formula & space group & functional & result \\
\hline
ScAgGe & No. 189 & DFT (r2SCAN) & density 6.79 g/cm³; energy above competing phases -5 meV/atom; cohesive energy 4.19 eV/atom; states at Fermi level 0.15 per eV per atom \\
β-SrGe(PO₄)₂ & - & DFT (r2SCAN) & density 3.97 g/cm³; energy above competing phases -23 meV/atom; cohesive energy 5.48 eV/atom \\
Sc₅BSe₄ & No. 87 & r2SCAN+rVV10 & density 4.76 g/cm³; energy above competing phases 26 meV/atom; cohesive energy 5.47 eV/atom; states at Fermi level 0.36 per eV per atom \\
PrAg2Si2 & I4/mmm & DFT (r2SCAN) & density 7.09 g/cm³; energy above competing phases -28 meV/atom; states at Fermi level 0.22 per eV per atom \\
NdGeF & No. 63 & DFT (r2SCAN) & density 6.98 g/cm³; energy above competing phases 31 meV/atom; states at Fermi level 0.18 per eV per atom \\
YFe₅Ga₇ & No. 44 & DFT (r2SCAN) & density 7.48 g/cm³; energy above competing phases 0 meV/atom; cohesive energy 3.91 eV/atom; states at Fermi level 0.42 per eV per atom \\
Ca₇Sb₃O₂ & No. 139 & vdW-DF-cx & density 3.98 g/cm³; energy above competing phases 39 meV/atom; states at Fermi level 0.32 per eV per atom \\
Tb₅SnTe₅ & No. 12 & r2SCAN+rVV10 & density 7.37 g/cm³; energy above competing phases -17 meV/atom; states at Fermi level 0.21 per eV per atom \\